Computed values

Formula	Symmetry	System	Theory	V/N [Å3/atom]
ordered Sn0.1Si0.4Ge0.5	I-4, no. 82	+0.5% axial strain in the [001] direction	PET-MAD-S 1.6 (machine-learned potential)	22.7
PdCoGaAl	P4mm, no. 99	-	PET-OMat-S (machine-learned potential)	13.3